{"compound": "Ag2AuIn", "space_group": "P4/mmm", "method": "RPA@r2SCAN", "heat of formation [eV/atom]": -0.11}
{"compound": "Sc6S", "space_group": "P-31m", "method": "MACE-MPA-0 (machine-learned potential)", "heat of formation [eV/atom]": -0.45}
{"compound": "PbZnBiH", "space_group": "P3m1, No. 156", "method": "GGA-PBEsol", "heat of formation [eV/atom]": 0.16}
{"compound": "Ta3Cr2Mo4", "space_group": "P-3m1", "method": "GGA-PBEsol", "heat of formation [eV/atom]": 0.00}
{"compound": "LaY2Lu3O9", "space_group": "Cm", "method": "GGA-PBEsol", "heat of formation [eV/atom]": -3.58}
{"compound": "ordered In2CS0.5Te0.25Se0.25", "space_group": "Imm2, No. 44", "method": "PET-OMAD-S (machine-learned potential)", "heat of formation [eV/atom]": 0.48}
{"compound": "AuZn5", "space_group": "Cmmm", "method": "HSE06", "remark": "doubtful: it includes the strain energy of another functional's geometry", "heat of formation [eV/atom]": -0.07}
{"compound": "ordered BaLaSb0.75As0.25", "space_group": "Amm2, No. 38", "method": "r²SCAN", "heat of formation [eV/atom]": -1.08}
{"compound": "MgNi2Ga", "space_group": "Fm-3m", "method": "LAK", "heat of formation [eV/atom]": -0.27}
{"compound": "Sc3RhRu2Ge3", "space_group": "Amm2, No. 38", "method": "r²SCAN", "heat of formation [eV/atom]": -0.92}
{"compound": "Li2RuBr6", "space_group": "R-3, No. 148", "method": "rev-vdW-DF2", "heat of formation [eV/atom]": -1.08}
{"compound": "Pb4ZnS4Se", "space_group": "R3m, No. 160", "method": "SevenNet-0 (machine-learned potential)", "heat of formation [eV/atom]": -0.48}
{"compound": "Hf4Pt2In5", "space_group": "P2/m, No. 10", "method": "AM05", "remark": "doubtful: it includes the strain energy of another functional's geometry", "heat of formation [eV/atom]": -0.49}
{"compound": "Rb2PbS2", "space_group": "Ibam, No. 72", "method": "LAK", "remark": "doubtful: it includes the strain energy of another functional's geometry", "heat of formation [eV/atom]": -1.06}
{"compound": "CoAlSn", "space_group": "Pnma, No. 62", "method": "PET-OMat-S (machine-learned potential)", "heat of formation [eV/atom]": -0.23}
{"compound": "Au2CdGeSe2Te2", "space_group": "Fmm2", "method": "r²SCAN", "heat of formation [eV/atom]": -0.18}
{"compound": "SrZnSi2O6", "space_group": "R-3", "method": "GGA-PBEsol", "heat of formation [eV/atom]": -2.56}
{"compound": "AgAuCu3In", "space_group": "P-3m1, No. 164", "system": "P-3m1 order with 0% unlike pairs", "method": "r2SCAN+D3(BJ)-ATM+SOC", "heat of formation [eV/atom]": 0.02}
{"compound": "Ni2Te", "space_group": "Cmcm, No. 63", "method": "r2SCAN+rVV10", "heat of formation [eV/atom]": -0.06}
{"compound": "ordered Si0.25Ge0.75", "space_group": "P-4m2, No. 115", "method": "mBEEF", "heat of formation [eV/atom]": 0.01}
{"compound": "Nb2NiSb", "space_group": "P21/m, No. 11", "method": "GGA-PBEsol", "heat of formation [eV/atom]": -0.20}
{"compound": "Mg2CoAl", "space_group": "P63/mmc, No. 194", "method": "PET-OMat-S (machine-learned potential)", "heat of formation [eV/atom]": -0.09}
{"compound": "SiS2", "space_group": "P63/mmc, No. 194", "measured": "SiS2 (Ibam): formation enthalpy -250.6 kJ/mol (298 K)", "method": "HSE06+D3(BJ)", "remark": "doubtful: it includes the strain energy of another functional's geometry", "heat of formation [eV/atom]": -0.28}
{"compound": "Co8Ru", "space_group": "I4/mmm, No. 139", "method": "r2SCAN+rVV10", "heat of formation [eV/atom]": 0.04}
{"compound": "Re5Al", "space_group": "Cmmm, No. 65", "method": "MS-B86bl", "heat of formation [eV/atom]": 0.08}
{"compound": "CoAl5", "space_group": "P-62m, No. 189", "method": "RPA@PBEsol", "remark": "doubtful: it includes the strain energy of another functional's geometry", "heat of formation [eV/atom]": -0.06}
{"compound": "Pt4Zn3Al", "space_group": "I4/mmm", "method": "r²SCAN", "heat of formation [eV/atom]": -0.76}
{"compound": "Cd8Se3Te5", "space_group": "P3m1", "method": "GGA-PBEsol", "heat of formation [eV/atom]": -0.43}
{"compound": "IrFeBi2O8", "space_group": "Cmmm", "method": "r²SCAN", "heat of formation [eV/atom]": -1.06}
{"compound": "Sc3Zn2In", "space_group": "P4/mmm, No. 123", "method": "BEEF-vdW", "heat of formation [eV/atom]": -0.39}
{"compound": "YVSe4", "space_group": "I41/a, No. 88", "method": "r²SCAN", "heat of formation [eV/atom]": -1.12}
{"compound": "V5MoC4", "space_group": "P4/m, No. 83", "method": "AM05", "remark": "doubtful: it includes the strain energy of another functional's geometry", "heat of formation [eV/atom]": -0.34}